Simulation summary

Q: What does SevenNet-0 (machine-learned potential) give for InScAlGaO6 [R3]?
A: The energy of formation is -2.5 eV/atom.

Q: What does PET-MAD-S 1.6 (machine-learned potential) give for Nb [Im-3m]?
A: The bulk modulus is 107 GPa.
As measured, Nb (Im-3m) has a bulk modulus of 170.2 GPa (300 K).

Q: What does HSE06@PBE give for a neutral vacant S site (VS) (next to 1 Mo and 2 W) in Mo₃S₆Se₂W [#25] (calculated in a cell of 24 atoms)?
A: The computed widest gap near the Fermi level is 0.765 eV and the computed gap between filled and empty levels is 0.765 eV.

Q: What does SevenNet-l3i5+D3(BJ) (machine-learned potential) give for InGa5Al2Se8 [P3m1]?
A: The energy of formation is -0.6 eV/atom.